DFT results

According to PBE+D4, rutile-type MgH₂ (at 8 GPa) has a directionally averaged hole effective mass (harmonic mean) of 0.946 mₑ.